When monoclinic ordered GeS<sub>0.25</sub>Se<sub>0.25</sub>Te<sub>0.5</sub> in #6 is calculated with rev-vdW-DF2 (remark: doubtful: the gap is so narrow that the bands may be inverted), the m<sub>e</sub>* is 0.26 m_e.

When Ti2PdPtGeSi in Pmm2 (1 + 1 superlattice) is calculated with LDA (remark: doubtful), the m<sub>e</sub>* is 0.52 m_e.

We ran AM05 on tetragonal HfSnGeSiO<sub>8</sub> in #82 (SL with (m, n) = (1, 1)) and found that its m<sub>e</sub>* is 0.35 m_e.

We ran LDA on wurtzite magnesium selenide in #186 and found that its m<sub>e</sub>* is 0.18 m_e.

When tetragonal thorium nitride bromide in #129 is calculated with optB88-vdW, the m<sub>e</sub>* is 0.74 m_e.

We ran PBE on orthorhombic ScInGaN<sub>3</sub> in #44 and found that its m<sub>e</sub>* is 0.14 m_e.

When 3R-ScAgO<sub>2</sub> is calculated with r2SCAN, the m<sub>e</sub>* is 0.59 m_e.

We ran PBEsol on alpha-tungstic oxide in #129 (remark: doubtful) and found that its m<sub>e</sub>* is 0.24 m_e. Experimentally, WO3 (P21/c) has an electron mass of 0.9 m_e (298 K, approximate value).

When orthorhombic sodium metatantalate in #38 is calculated with r2SCAN, the m<sub>e</sub>* is 0.44 m_e.

When rhombohedral ZnInPS in #160 is calculated with LDA, the m<sub>e</sub>* is 0.09 m_e.

When orthorhombic ordered Zn<sub>0.5</sub>Hg<sub>0.5</sub>S in #31 is calculated with PW91, the m<sub>e</sub>* is 0.09 m_e.

We ran r2SCAN on orthorhombic ordered NaTa<sub>0.5</sub>Nb<sub>0.5</sub>O<sub>3</sub> in #25 (SL with (m, n) = (1, 1)) and found that its m<sub>e</sub>* is 0.48 m_e.